DFT results

crystal & symmetry & case & theory & result \\
\hline
ordered Sc0.5In0.5N & No. 156 & - & PBEsol & crystal density 5.274 g/cc; mean nearest-neighbour distance 2.110 angstrom; cell parameter a 3.535 angstrom; lattice constant c 5.463 angstrom; mean In-site bond distance (CN = 4) 2.157 angstrom \\
ordered NiSe0.5Te0.5 & - & sheet & rSCAN & density of states within about 0.2 eV of the Fermi energy 0.849 states/eV per atom \\
Co4BC & No. 97 & spins ferromagnetic & LDA & net magnetization 0.4 Bohr magnetons per atom \\
ordered InAs0.5Sb0.5 & No. 156 & - & rSCAN & cell volume per atom 32 A^3/atom \\